{"formula": "amorphous InGaZnO4 (cooled at 3 K/ps)", "case": "Zn atom (bonded to 3 O and 1 H; to 4 O without the defect; 1.71 Å from the defect) at an O vacancy holding one H (charge +1; as H on metal; the missing O was bonded to 1 In, 1 Ga and 2 Zn; nearest metals Ga at 1.9 Å, Zn at 2.1 Å, Zn at 2.5 Å, In at 2.6 Å and Ga at 3.5 Å)", "xc": "LAK on r²SCAN geometries", "remark": "such values missed their lab check; a learned potential made the glass", "⁶⁷Zn NMR quadrupolar coupling parameter C_Q [MHz]": 13.3}